First-principles data

TaV2C2P [P63/mmc] was studied in r2SCAN, where its mean atomic volume equals 11 Å³ per atom.